DFT results

crystal & case & method & remark & result \\
\hline
InGaZnO₄ with an amorphous structure & O atom (bonded to 2 In and 2 Ga; 2.50 Å from the defect) at interstitial H (charge +1; as a hydroxyl; nearest metals Zn at 2.2 Å, Ga at 2.4 Å, In at 2.7 Å, Ga at 2.8 Å and In at 2.9 Å) & r2SCAN & such values missed their lab check; a learned potential made the glass & ¹⁷O C_Q -3.74 MHz; η_Q 0.52 \\
amorphous In-Ga-Zn-O (In:Ga:Zn = 1:1:4) & O atom (bonded to 1 In, 1 Ga and 2 Zn at 1.90 to 2.26 Å), pristine structure from quench run 2 & r2SCAN with semicore states & such values missed their lab check; a learned potential made the glass & ¹⁷O C_Q -3.37 MHz \\
amorphous In-Ga-Zn-O (In:Ga:Zn = 1:2:1) & O atom (bonded to 3 Ga at 1.88 to 1.98 Å), pristine structure from quench run 1 & HSE06 on r2SCAN geometries & such values missed their lab check; a learned potential made the glass & ¹⁷O C_Q 5.18 MHz \\
amorphous In-Ga-Zn-O (In:Ga:Zn = 3:1:2) & O atom (bonded to 2 In, 1 Ga and 1 Zn at 1.85 to 2.34 Å), pristine structure from quench run 6 & LAK on r2SCAN geometries & such values missed their lab check; a learned potential made the glass & ¹⁷O C_Q -2.14 MHz \\
amorphous In-Ga-Zn-O (In:Ga:Zn = 5:1:6) & O atom (bonded to 1 In and 3 Zn; 3.46 Å from the defect) at an O vacancy holding one H (charge -1; as H on metal; the missing O was bonded to 2 In and 2 Zn; nearest metals Zn at 1.8 Å, In at 2.0 Å, Zn at 2.3 Å, In at 2.7 Å and In at 3.7 Å) & r2SCAN & such values missed their lab check; a learned potential made the glass; it may ionize in a larger cell; metals trap two of the electrons, and in HSE06 such forms are almost never as stable as charge +1 & ¹⁷O C_Q 3.07 MHz; η_Q 0.48 \\
amorphous In-Ga-Zn-O (In:Ga:Zn = 1:3:2) & O atom (bonded to 2 Ga and 1 Zn; 3.84 Å from the defect) at an O vacancy holding one H (charge -1; as H on metal; the missing O was bonded to 3 Ga; nearest metals Ga at 1.4 Å, In at 2.1 Å, Zn at 2.4 Å, Ga at 3.3 Å and Ga at 3.4 Å) & r2SCAN & such values missed their lab check; a learned potential made the glass; metals trap two of the electrons, and in HSE06 such forms are almost never as stable as charge +1 & ¹⁷O C_Q 6.01 MHz; η_Q 0.62 \\
amorphous In-Ga-Zn-O (In:Ga:Zn = 2:2:1) & O atom (bonded to 2 In, 1 Ga and 1 Zn at 1.93 to 2.30 Å), pristine structure from quench run 6 & r2SCAN & such values missed their lab check; a learned potential made the glass & ¹⁷O C_Q 2.14 MHz; η_Q 0.44 \\
amorphous In-Ga-Zn-O (In:Ga:Zn = 4:2:3) & O atom (bonded to 2 In and 1 Ga at 1.86 to 2.19 Å), pristine structure from quench run 6 & r2SCAN with semicore states & such values missed their lab check; a learned potential made the glass & ¹⁷O C_Q 4.15 MHz \\
In₂O₃ with an amorphous structure & O atom (bonded to 4 In; 2.70 Å from the defect) at interstitial H (charge +1; as a hydroxyl; nearest metals In at 2.7 Å, In at 2.7 Å, In at 2.8 Å, In at 3.1 Å and In at 3.3 Å) & r2SCAN & such values missed their lab check; a learned potential made the glass; includes a lasting rearrangement of the glass & ¹⁷O C_Q 2.04 MHz; η_Q 0.81 \\
amorphous In-Ga-Zn-O (In:Ga:Zn = 1:3:6) & O atom (bonded to 1 In and 3 Zn; 3.21 Å from the defect) at an O vacancy (charge 0; the missing O was bonded to 4 Zn; nearest metals Zn at 1.6 Å, Zn at 1.7 Å, Zn at 1.8 Å, Zn at 1.9 Å and Zn at 2.7 Å) & r2SCAN & such values missed their lab check; a learned potential made the glass & ¹⁷O C_Q 2.59 MHz; η_Q 0.38 \\
amorphous In-Ga-Zn-O (In:Ga:Zn = 2:1:2) & O atom (bonded to 1 In, 1 Ga and 1 Zn; 3.94 Å from the defect) at an O vacancy (charge +2; the missing O was bonded to 3 In; nearest metals In at 2.2 Å, In at 2.9 Å, In at 3.0 Å, Zn at 3.1 Å and Ga at 3.6 Å) & LAK on r2SCAN geometries & such values missed their lab check; a learned potential made the glass & ¹⁷O C_Q 5.54 MHz \\
amorphous In-Ga-Zn-O (In:Ga:Zn = 10:1:1) & O atom (bonded to 3 In and 1 Zn; 3.47 Å from the defect) at an O vacancy (charge 0; the missing O was bonded to 3 In; nearest metals In at 1.8 Å, In at 1.8 Å, In at 3.0 Å, In at 3.2 Å and In at 3.5 Å) & r2SCAN & such values missed their lab check; a learned potential made the glass & ¹⁷O C_Q 3.09 MHz; η_Q 0.12 \\
amorphous In-Ga-Zn-O (In:Ga:Zn = 2:1:1) & O atom (bonded to 2 In and 1 Ga at 1.86 to 2.18 Å), pristine structure from quench run 3 & r2SCAN & such values missed their lab check; a learned potential made the glass & ¹⁷O C_Q -4.64 MHz; η_Q 0.78 \\
a-In-Zn-O (cation ratio In:Zn = 1:1) & O atom (bonded to 4 In; 3.62 Å from the defect) at an O vacancy (charge 0; the missing O was bonded to 3 In and 1 Zn; nearest metals Zn at 1.8 Å, In at 2.0 Å, In at 2.5 Å, In at 2.7 Å and Zn at 2.8 Å) & HSE06 on r2SCAN geometries & such values missed their lab check; a learned potential made the glass; the sign means little, as η is near 1 & ¹⁷O C_Q -1.51 MHz \\
Ga₂O₃ with an amorphous structure & O atom (bonded to 3 Ga; 2.52 Å from the defect) at an O vacancy (charge +2; the missing O was bonded to 3 Ga; nearest metals Ga at 2.6 Å, Ga at 2.8 Å, Ga at 2.8 Å, Ga at 3.0 Å and Ga at 3.2 Å) & LAK on r2SCAN geometries & such values missed their lab check; a learned potential made the glass & ¹⁷O C_Q 5.74 MHz \\
amorphous In-Ga-Zn-O (In:Ga:Zn = 2:3:1) & O atom (bonded to 1 In and 2 Ga; 2.45 Å from the defect) at an O vacancy holding one H (charge -1; as H on metal; the missing O was bonded to 1 In, 2 Ga and 1 Zn; nearest metals Zn at 1.5 Å, Ga at 1.8 Å, Ga at 2.1 Å, Zn at 2.6 Å and In at 3.6 Å) & LAK on r2SCAN geometries & such values missed their lab check; a learned potential made the glass; metals trap two of the electrons, and in HSE06 such forms are almost never as stable as charge +1 & ¹⁷O C_Q 5.96 MHz \\
a-Ga-Zn-O (cation ratio Ga:Zn = 1:1) & O atom (bonded to 4 Zn at 1.92 to 2.21 Å), pristine structure from quench run 2 & r2SCAN with semicore states & such values missed their lab check; a learned potential made the glass & ¹⁷O C_Q 3.38 MHz \\
a-In-Ga-O (cation ratio In:Ga = 2:1) & O atom (bonded to 2 In and 2 Ga; 2.58 Å from the defect) at interstitial H (charge -1; as a hydroxyl; nearest metals Ga at 2.4 Å, In at 2.4 Å, Ga at 2.4 Å, In at 2.7 Å and Ga at 2.7 Å) & r2SCAN & such values missed their lab check; a learned potential made the glass; the structure isn't a minimum in HSE06; metals trap two of the electrons, and in HSE06 such forms are almost never as stable as charge +1 & ¹⁷O C_Q -3.34 MHz; η_Q 0.79 \\